Computed values

Compound, Case, Method, Remark, IR intensity loss per cell (equivalent single line of the same peak height) [km/mol]
"OH-covered monoclinic HfO₂(1̄11) (2.3 terminal OH nm⁻², 2.3 bridging OH nm⁻²)", "loss peak (mostly the O-H stretch of OH bonded to Hf) in the infrared difference spectrum (after less before, reacting groups only, field normal to the surface, 20 cm-1 line width) of the step O-H* + MoOCl4 → O-MoOCl3* + HCl, 1.3 nm² cell", r2SCAN+rVV10, "not checked against measurements; other bonds also changed, which the equation doesn't show; the product may have lower forms", 13
(101)-oriented alpha-cristobalite SiO₂ with 4.9 Q3 Si-OH surface sites per nm², "loss peak (mostly the O-H stretch of weakly hydrogen-bonded OH bonded to Si; the lower in wavenumber of 2 such) in the infrared difference spectrum (after less before, reacting groups only, field normal to the surface, 20 cm-1 line width) of the step O-H* + HfI4 → O-HfI3* + HI, 1.6 nm² cell", r2SCAN+rVV10, not checked against measurements; the product may have lower forms, 25